Calculated properties

r²SCAN run on CaAlSi2 [No. 164] finished: lightness (L*) = 71, CIELAB red-green coordinate a* = -1, color parameter b* = -4, C* = 4
r²SCAN run on Cr3AlC [No. 221] finished: lightness (L*) = 75, CIELAB red-green coordinate a* = 2, color parameter b* = -3, C* = 3
r2SCAN+rVV10 run on Ba2MgPd3Sb4 [P-4m2] finished: lightness (L*) = 62, CIELAB red-green coordinate a* = 5, color parameter b* = -6, C* = 8
r²SCAN run on BaMgZn [No. 14] finished: lightness (L*) = 82, CIELAB red-green coordinate a* = 4, color parameter b* = 2, C* = 5